First-principles data

formula  space group  case  method  electron affinity (EA) [eV]
rhombohedral Ga3InPAs3(11-20) surface  R3m  4.0 Å thick film  DFT-PBEsol  3.7